Simulation summary

Q: What does HSE06 on r²SCAN geometries give for an O atom (bonded to 4 In; 2.54 Å from the defect) at interstitial H (charge -1; as a hydroxyl; nearest metals In at 2.5 Å, Ga at 2.6 Å, In at 2.8 Å, In at 2.8 Å and Zn at 2.9 Å) in InGaZnO4 in a low-density amorphous state at 5.53 g/cm³ (remark: such values missed their lab check; a learned potential made the glass; it may ionize in a larger cell; metals trap two of the electrons, and in HSE06 such forms are almost never as stable as charge +1)?
A: The ¹⁷O quadrupole coupling constant (C_Q) is -1.63 MHz.

Q: What does DFT-r2SCAN give for an O atom (bonded to 2 In and 1 Zn; 3.92 Å from the defect) at an O vacancy holding one H (charge -1; as H on metal; the missing O was bonded to 2 In and 1 Zn; nearest metals Ga at 1.1 Å, Zn at 1.8 Å, Zn at 2.0 Å, In at 3.3 Å and Zn at 3.4 Å) in In-Ga-Zn oxide (amorphous, 3:1:1 metal atomic ratio) (remark: such values missed their lab check; a learned potential made the glass; it may ionize in a larger cell; metals trap two of the electrons, and in HSE06 such forms are almost never as stable as charge +1)?
A: The ¹⁷O quadrupole coupling constant (C_Q) is 4.81 MHz and the electric field gradient asymmetry parameter is 0.47.

Q: What does LAK on r²SCAN geometries give for an O atom (neighbours In at 2.06 Å (which has 5 O), In at 2.14 Å (5 O), In at 2.19 Å (6 O); 3.16 Å from the defect) at an O vacancy (charge 0; the missing O was bonded to 3 In and 1 Zn; nearest metals In at 2.0 Å, In at 2.4 Å, Zn at 2.6 Å, In at 2.8 Å and Zn at 3.4 Å) in a-InZnO (In:Zn = 1:1) (remark: such values missed their lab check; a learned potential made the glass)?
A: The ¹⁷O quadrupole coupling constant (C_Q) is 2.80 MHz and the electric field gradient asymmetry parameter is 0.35.

Task: estimate the LAK on r²SCAN geometries result for an O atom (bonded to 1 In, 1 Ga and 1 Zn at 1.81 to 2.07 Å) in In-Ga-Zn oxide (amorphous, 3:2:1 metal atomic ratio) (non-defective cell, melt-quench realization 2) (remark: such values missed their lab check; a learned potential made the glass).
Answer: ¹⁷O quadrupole coupling constant (C_Q) 3.58 MHz

Task: estimate the HSE06 on r²SCAN geometries result for an O atom (bonded to 4 In; 2.90 Å from the defect) at interstitial H (charge +1; as a hydroxyl; nearest metals Zn at 2.5 Å, Zn at 2.6 Å, In at 2.7 Å, In at 3.0 Å and Zn at 3.3 Å) in amorphous In-Ga-Zn oxide (In:Ga:Zn = 5:1:6) (remark: such values missed their lab check; a learned potential made the glass).
Answer: ¹⁷O quadrupole coupling constant (C_Q) -2.53 MHz

Task: estimate the LAK on r²SCAN geometries result for an O atom (bonded to 1 In and 2 Ga; 3.88 Å from the defect) at an O vacancy (charge +2; the missing O was bonded to 3 In and 1 Ga; nearest metals Ga at 2.1 Å, In at 2.2 Å, In at 2.6 Å, In at 2.6 Å and Ga at 3.3 Å) in a-InGaO (In:Ga = 2:1) (remark: such values missed their lab check; a learned potential made the glass).
Answer: ¹⁷O quadrupole coupling constant (C_Q) 3.88 MHz

Task: estimate the HSE06 on r²SCAN geometries result for an O atom (bonded to 3 In; 2.72 Å from the defect) at an O vacancy holding one H (charge +1; as H on metal; the missing O was bonded to 3 In and 1 Zn; nearest metals Zn at 1.8 Å, In at 2.1 Å, In at 2.3 Å, In at 2.6 Å and In at 3.4 Å) in a-InZnO (In:Zn = 2:1) (remark: such values missed their lab check; a learned potential made the glass).
Answer: ¹⁷O quadrupole coupling constant (C_Q) -4.46 MHz

Task: estimate the LAK on r²SCAN geometries result for an O atom (bonded to 4 In; 3.99 Å from the defect) at an O vacancy holding two H (charge 0; as two H on metals; the missing O was bonded to 3 In and 1 Zn; nearest metals In at 1.9 Å, In at 2.5 Å, In at 2.5 Å, Zn at 2.6 Å and In at 3.6 Å) in amorphous In-Ga-Zn oxide (In:Ga:Zn = 5:1:3) (remark: such values missed their lab check; a learned potential made the glass; the sign means little, as η is near 1).
Answer: ¹⁷O quadrupole coupling constant (C_Q) 2.82 MHz